compound & symmetry & functional & atomic volume [Å³ per atom] \\
\hline
Ca$_2$Na$_2$Br$_3$Cl$_3$ & R3, rhombohedral & r²SCAN & 28.9 \\
AlPd$_5$P & P4/mmm, tetragonal & r²SCAN & 14.7 \\
Be$_3$As$_2$ & Pmma, orthorhombic & r²SCAN & 14.9 \\
Ga$_3$AuMg$_2$ & R$\bar{3}$m, rhombohedral & r²SCAN & 18.1 \\